compound & case & method & remark & result \\
\hline
otherwise H-terminated Si(110) & reaction SnH4(g) → SnH3* + H* (dissociative adsorption) at two bonded surface atoms (bare Si and bare Si), 1.25 nm² cell & rev-vdW-DF2//r²SCAN+rVV10 & r2SCAN+rVV10 missed its lab check on barriers & transition-state energy relative to the adsorbed state 0.13 eV; apparent barrier referenced to separated reactants -0.40 eV; ΔE‡_rev 2.05 eV \\
SiOCH, modeled as methylated amorphous SiO₂ with 2.8 Si-CH₃ and 1.4 OH per nm² & reaction O-H* + SiH3Cl → O-SiH2Cl* + H2, 1.45 nm² cell & r²SCAN+rVV10 & this method missed its lab check on barriers; one patch of a glass that a learned potential made; the slab may have a lower form & ΔE‡ (from the adsorbed state) 1.49 eV; transition-state energy referenced to the reactants at infinite separation 1.07 eV \\